The (100) surface of FeTeS [Pmn21] (7.2 Å film) was studied in revTPSS (remark: doubtful: the gap is so narrow that the bands may be crossed or inverted), where its theoretical min. direct gap equals 0.085 eV.

Within r²SCAN+D3(BJ), a 2D sheet of InS [R3m, no. 160] (4 layers thick) (remark: doubtful) is found to have an ionization potential (IP) of 6.16 eV.